Computed values

At the r2SCAN with half a core hole level, an O atom (neighbours Zn at 1.97 Å (which has 4 O), In at 2.03 Å (4 O), In at 2.15 Å (6 O)) in a-InGaZnO4 at a low density of 4.75 g/cm³ (defect-free, quenched sample 3, 1 eV broadening, energy scale calibrated to ZnO's measured peak) (remark: not checked against measurements; a learned potential made the glass) shows a maximum cross-section σ_max of the 1st of 3 O K-edge absorption peaks of 0.70 Mb, an O K-edge absorption cross section at the 2nd of 3 peaks of 1.01 Mb and a peak absorption cross section σ_peak at the oxygen K edge (3rd peak out of 3) of 0.47 Mb.